First-principles data

crystal; symmetry; method; formation energy [eV per atom]
La2Rh3NiAs4; P-4m2; LDA; -0.95